Computed values

With HSE03, we obtain for the Sc₂GaAl₃N₆ (100) surface in C2/m, no. 12 (13.6 Å thick film) an ionization potential of 4.25 eV.
With WC, we obtain for the SrCuSb (112̄0) surface in P6₃/mmc, no. 194 (4.5 Å thick film) an ionization potential of 3.66 eV.
Calculations on neutral V_Mo in a sheet of MoS₂ (molybdenum disulfide) (supercell of 36 atoms at an in-plane biaxial strain of +1.2%) with revTPSS yield an ionization potential of 5.74 eV.
With rVV10, we obtain for a two-dimensional structure of Mo₂SSe₃ in C2/m, no. 12 (2-layer-thick film) an ionization potential of 4.96 eV.
Calculations on the A-lanthanum oxide (101̄1) surface (8.9 Å thick film) with HSE06@PBE yield an ionization potential of 3.44 eV.
Calculations on the InGa₂Al₂As₅ (100) surface in I4̄m2, no. 119 (8.1 Å thick film) with revPBE+D3(BJ) yield an ionization potential of 4.81 eV.
Calculations on the SiSn (010) surface in Cm, no. 8 (H-terminated 8.4 Å slab) with GGA-PBEsol yield an ionization potential of 4.55 eV.
With r²SCAN, we obtain for the In₃Al₂P₂As₃ (010) surface in Cm, no. 8 (6.2 Å thick film) an ionization potential of 5.51 eV.
With GGA-PBE, we obtain for the Sr₂HfTiO₆ (100) surface in I4/m, no. 87 (11.3 Å thick film) an ionization potential of 6.10 eV.
With GGA-PBEsol, we obtain for the Ga₂AlN₃ (112̄0) surface in P3m1, no. 156 (7.9 Å thick film) an ionization potential of 5.66 eV.
Calculations on the (11-20) surface of Al2PAs in P3m1 (9.9 Å film) with PBE+D3(BJ) yield an ionization potential of 5.56 eV.
Calculations on the In₂AlPAs₂ (010) surface in Cm, no. 8 (4.1 Å thick film) with DFT-LDA yield an ionization potential of 5.54 eV.